Within RPBE//rev-vdW-DF2, the reaction Ni(tmeda)* → Ni(CH3N(CH2)CH2CH2N(CH3)CH3)* + H* on Al/Ni-terminated NiAl(110) (tmeda: tetramethylethylenediamine) (remark: this method puts whole depositions too far uphill) is found to have a reaction energy (each species adsorbed separately) of 0.69 eV.